Calculated properties

trigonal SrBi$_{2}$O$_{6}$ (P$\bar{3}$1m, no. 162); r2SCAN, averaged at 300 K; average hole effective mass: 5.30 m_e
tetragonal Li$_{2}$BaSnS$_{4}$ (I$\bar{4}$2m, no. 121); r2SCAN+rVV10, averaged at 300 K; average hole effective mass: 1.04 m_e
cubic TlBa$_{2}$TaO$_{6}$ (Fm$\bar{3}$m, no. 225); r2SCAN, averaged at 300 K; average hole effective mass: 0.77 m_e
triclinic K$_{2}$PbO$_{2}$ (P$\bar{1}$, no. 2); r2SCAN+rVV10, averaged at 300 K; average hole effective mass: 3.65 m_e
ZrSe2 (P-3m1); a calculation of effective masses (r2SCAN on HSE06+D3's structure, without spin-orbit coupling); average hole effective mass: 0.39 m_e; electron DOS mass: 1.42 m_e; electron effective mass in the lightest direction: 0.39 m_e; effective electron mass m$_{n}$* in the direction of largest mass: 1.00 m_e; splitting between the lowest and next conduction bands at the conduction band minimum: 2.53 eV; DOS effective mass m$_{d}$* for holes: 0.74 m_e
ZnSb2O6 (P42/mnm); r2SCAN, averaged at 300 K; average hole effective mass: 1.63 m_e
Sr3PbS4 (I4/mmm); r2SCAN, averaged at 300 K; average hole effective mass: 0.30 m_e
hexagonal Li$_{2}$O$_{2}$ (P$\bar{6}$2m, no. 189); r2SCAN, averaged at 300 K; average hole effective mass: 2.27 m_e
rhombohedral Li$_{3}$BiSeBr$_{4}$ (R3m, no. 160); r2SCAN+D4, averaged at 300 K; average hole effective mass: 3.64 m_e
Ag3IrNb2S6 (R-3m); r2SCAN+rVV10, averaged at 300 K; average hole effective mass: 0.64 m_e
rosiaite-type SrSb$_{2}$O$_{6}$; a calculation of effective masses (r2SCAN on HSE06's structure, without spin-orbit coupling); average hole effective mass: 5.31 m_e; electron DOS mass: 0.43 m_e; electron effective mass in the lightest direction: 0.38 m_e; effective electron mass m$_{n}$* in the direction of largest mass: 0.57 m_e; splitting between the lowest and next conduction bands at the conduction band minimum: 3.08 eV; DOS effective mass m$_{d}$* for holes: 8.36 m_e
tetragonal SrTiO$_{3}$ (I4/mcm, no. 140); r2SCAN, averaged at 300 K; average hole effective mass: 1.82 m_e
rhombohedral InSeCl (R3m, no. 160); r2SCAN+rVV10, averaged at 300 K; average hole effective mass: 1.08 m_e
trigonal ZnIn$_{2}$ZrS$_{5}$ (P3m1, no. 156); r2SCAN+rVV10, averaged at 300 K; average hole effective mass: 0.71 m_e
trigonal Y$_{2}$In$_{4}$O$_{9}$ (P$\bar{3}$c1, no. 165); r2SCAN, averaged at 300 K; average hole effective mass: 10.19 m_e
orthorhombic BiCl$_{3}$ (Cmcm, no. 63); r2SCAN, averaged at 300 K; average hole effective mass: 1.91 m_e
monoclinic Si$_{2}$ON$_{2}$ (Cc, no. 9); r2SCAN, averaged at 300 K; average hole effective mass: 1.95 m_e
TeO3 (R-3c); r2SCAN, averaged at 300 K; average hole effective mass: 3.607 m_e
triclinic ICl$_{3}$ (P$\bar{1}$, no. 2); r2SCAN+rVV10, averaged at 300 K; average hole effective mass: 1.96 m_e
hexagonal ordered W$_{0.5}$Mo$_{0.5}$S$_{2}$ (P$\bar{6}$m2, no. 187); r2SCAN+D4, averaged at 300 K; average hole effective mass: 0.74 m_e
orthorhombic K$_{2}$AgSb (Cmcm, no. 63); a calculation of effective masses (r2SCAN on HSE06's structure, without spin-orbit coupling); average hole effective mass: 1.86 m_e; electron DOS mass: 0.53 m_e; electron effective mass in the lightest direction: 0.21 m_e; effective electron mass m$_{n}$* in the direction of largest mass: 0.98 m_e; splitting between the lowest and next conduction bands at the conduction band minimum: 0.22 eV; DOS effective mass m$_{d}$* for holes: 1.73 m_e
trigonal RaZn$_{2}$P$_{2}$ (P$\bar{3}$m1, no. 164); r2SCAN, averaged at 300 K; average hole effective mass: 0.45 m_e
trigonal Zn$_{2}$P$_{2}$Se$_{6}$ (P$\bar{3}$1m, no. 162); r2SCAN, averaged at 300 K; average hole effective mass: 0.55 m_e
AgBiS2 (R-3m); r2SCAN+D4, averaged at 300 K; average hole effective mass: 0.33 m_e
hexagonal BeWN$_{2}$ (P6$_{3}$mc, no. 186); r2SCAN, averaged at 300 K; average hole effective mass: 0.44 m_e
cubic Sr$_{2}$ZnTeO$_{6}$ (Fm$\bar{3}$m, no. 225); a calculation of effective masses (r2SCAN on HSE06's structure, without spin-orbit coupling); average hole effective mass: 2.06 m_e; electron DOS mass: 0.27 m_e; electron effective mass in the lightest direction: 0.28 m_e; effective electron mass m$_{n}$* in the direction of largest mass: 0.28 m_e; splitting between the lowest and next conduction bands at the conduction band minimum: 3.85 eV; DOS effective mass m$_{d}$* for holes: 5.73 m_e
CrTe2I (Cmcm); r2SCAN+rVV10, averaged at 300 K; average hole effective mass: 0.41 m_e
orthorhombic Ta$_{2}$NbN$_{3}$S$_{3}$ (Pmmn, no. 59); r2SCAN, averaged at 300 K; average hole effective mass: 0.29 m_e
rhombohedral ordered LuOI$_{0.5}$Br$_{0.5}$ (R$\bar{3}$m, no. 166); r2SCAN, averaged at 300 K; average hole effective mass: 0.93 m_e
cubic Ag$_{3}$AsO$_{4}$ (P$\bar{4}$3n, no. 218); a calculation of effective masses (r2SCAN on HSE06's structure, without spin-orbit coupling); average hole effective mass: 1.90 m_e; electron DOS mass: 0.28 m_e; electron effective mass in the lightest direction: 0.29 m_e; effective electron mass m$_{n}$* in the direction of largest mass: 0.29 m_e; splitting between the lowest and next conduction bands at the conduction band minimum: 4.39 eV; DOS effective mass m$_{d}$* for holes: 4.08 m_e
orthorhombic LaAcO$_{2}$Te (Cmcm, no. 63); r2SCAN, averaged at 300 K; average hole effective mass: 0.61 m_e
MgTeO4 (P2/c); a calculation of effective masses (r2SCAN on HSE06's structure, without spin-orbit coupling); average hole effective mass: 4.45 m_e; electron DOS mass: 0.40 m_e; electron effective mass in the lightest direction: 0.37 m_e; effective electron mass m$_{n}$* in the direction of largest mass: 0.49 m_e; splitting between the lowest and next conduction bands at the conduction band minimum: 2.46 eV; DOS effective mass m$_{d}$* for holes: 6.03 m_e